DFT results

* Cs2RbTaS2Se2 (Fmm2): DFT (PBEsol) average volume per atom 36.3 Å^3/atom
* Sc<sub>2</sub>TiVO<sub>6</sub> (R3): DFT-LDA (remark: not the ground state) largest atomic spin magnetic moment 1.782 μB
* Ga2SSeTe(010) (Cm), 9.7 Å film: HISS electron affinity (EA) 3.55 eV
* Pd<sub>8</sub>SnPb<sub>3</sub> (Pm): DFT (PBEsol) D<sub>calc</sub> 12.75 g/cm³, mean nearest-neighbour distance 2.742 Å, lattice parameter along the a axis 5.824 Å, unit-cell edge length b 4.145 Å, unit cell dimension c 8.590 Å, β angle of the conventional unit cell 90.87 °
* Na<sub>2</sub>SrO<sub>2</sub> (P-3m1), (11-20)-oriented surface, t<sub>film</sub> = 5.6 Å: r2SCAN meta-GGA ionization energy 3.55 eV
* Ga<sub>3</sub>AlP<sub>4</sub> (I2<sub>1</sub>2<sub>1</sub>2<sub>1</sub>), Pb<sub>Al</sub>, 1 of 4 replaced: HSE06 hybrid DFT computed largest energy gap near the Fermi level 1.072 eV, computed energy separation between the highest filled and lowest empty states 0.000 eV
* CoGa<sub>2</sub> (P2<sub>1</sub>/m): r²SCAN+SOC electronic density of states near the Fermi level (within about 0.4 eV) 0.377 states/eV per atom
* Pt3Ga, (101) film, about 9 Å thick: r2SCAN meta-GGA electronic density of states near the Fermi level (within about 0.2 eV) 0.678 states/eV per atom
* SrCuTeO<sub>6</sub> (P312), neutral Te<sub>i</sub>, 27-site supercell, all Δμ = 0 relative to the elemental phases: r2SCAN meta-GGA (remark: doubtful: the cells may differ in a second way, such as a distortion that only some of them made, so their differences needn't come from the stated change) E<sub>form</sub> -3.72 eV
* ZrNbRh<sub>6</sub> (P6<sub>3</sub>/mmc): r2SCAN meta-GGA lattice parameter along the a axis 5.525 Å, unit cell dimension c 8.955 Å
* GaAl<sub>3</sub>BAs<sub>5</sub> (R3m), (11-20)-oriented surface, t<sub>film</sub> = 7.8 Å: r2SCAN meta-GGA electron affinity (EA) 4.16 eV
* Sr2SiGeS6 (Fm-3m): HSE06 hybrid DFT average volume per atom 20.8 Å^3/atom
* Ta<sub>2</sub>NbVO<sub>10</sub> (Amm2), neutral Vac<sub>O</sub> (site 1 of 6), 28-atom supercell: DFT (PBEsol) total magnetic moment per cell 2 μB, largest atomic spin magnetic moment 0.844 μB
* β-gallium monotelluride, S<sub>Te</sub>, 1 of 16 replaced: rVV10 electronic density of states near the Fermi level (within about 0.4 eV) 0.041 states/eV per atom
* Al<sub>4</sub>PAs<sub>3</sub> (I-42m), neutral Al<sub>As</sub> (site 2 of 2), 64-atom supercell: r2SCAN meta-GGA mean radial shift ⟨Δr⟩ of the defect's first neighbours (negative if inward) 0.109 Å, maximum atomic displacement in the host lattice 0.125 Å
* Nb<sub>3</sub>Mo<sub>3</sub>CoAl (R3), Au<sub>Co</sub>, 1 of 4 replaced: PBEsol+DMFT long-time d-shell moment in the paramagnet (maximum over sites) 0.594 μB, highest instantaneous on-site magnetic moment of the d electrons 1.779 μB
* CrIr<sub>5</sub> (Cmmm): HSE12 magnetic moment 0.15 μB/atom
* ZrNi5Si (P4/mmm), neutral Ni-on-Si antisite, 28-atom cell: WC electronic density of states near the Fermi level (within about 0.4 eV) 0.523 states/eV per atom
* PtAu<sub>5</sub> (Cmmm), (010)-oriented surface, t<sub>film</sub> = 6.0 Å: DFT (PBEsol) surface energy σ 1.30 J m⁻²
* ZrNbCo<sub>4</sub> (F-43m): mBEEF (remark: doubtful: it includes the strain energy of another functional's geometry) formation enthalpy -0.17 eV/atom
* Sr2MgAg (P4/mmm): PET-OMat-S (machine-learned potential) average volume per atom 33.4 Å^3/atom
* Cu2SiS3 (Imm2): MS0 (remark: doubtful) hole conductivity effective mass (directional harmonic mean) 1.296 m_0
* Ga<sub>2</sub>Al<sub>2</sub>N<sub>3</sub>As (P1), Ge<sub>As</sub> (next to 1 Al and 3 Ga), 1 of 4 replaced: r2SCAN meta-GGA lattice parameter along the a axis 3.263 Å, unit-cell edge length b 5.945 Å, unit cell dimension c 11.45 Å, mean distance between the dopant and its 4 nearest neighbours 2.281 Å, change in cell volume per atom -0.515 %
* HfN (P63/mmc), (10-10) surface, 5.4 Å film: DFT (PBEsol) electronic density of states near the Fermi level (within about 0.2 eV) 0.498 states/eV per atom